Simulation summary

compound; system; method; remark; Bader atomic charge Q of the attacked magnesium centre [e]; leaving O Bader charge [e]; Bader charge of the molecule-derived N [e]; Bader charge of the transferred hydrogen [e]
amorphous MgSiO3; reaction Mg-O + NH3 → Mg-NH2 + H-O of one molecule with one Mg-O bond, at one 1.88 Å bond picked for a low product, with the attacked Mg bonded to 4 O, and the leaving O to 1 Si and 2 Mg at angles of 118° and 119° to the bond, with the molecule beside it, before it reacts; r2SCAN+rVV10; "a learned potential made the glass; other bonds change too"; 1.69; -1.63; -1.32; 0.42
amorphous CaMgSi2O6; reaction Mg-O + NH3 → Mg-NH2 + H-O of one molecule with one Mg-O bond, at one 1.99 Å bond picked as typical, with the attacked Mg bonded to 5 O, and the leaving O to 1 Si, 1 Mg and 1 Ca at angles of 101° and 114° to the bond, with the molecule beside it, before it reacts; r2SCAN+rVV10; "a learned potential made the glass; other bonds change too"; 1.69; -1.61; -1.25; 0.41